With PBEsol, we obtain for SnCoAu2 (P4/mmm, No. 123) an atomic volume of 17 Å³/atom. With r²SCAN, we obtain for Al2NO (R-3m) an atomic volume of 9 Å³/atom. With PBEsol, we obtain for SnBa3Te3S (Cm, No. 8) an atomic volume of 37 Å³/atom. Calculations on Rb2PtF5 (P4/mmm) with PBEsol yield an atomic volume of 20 Å³/atom.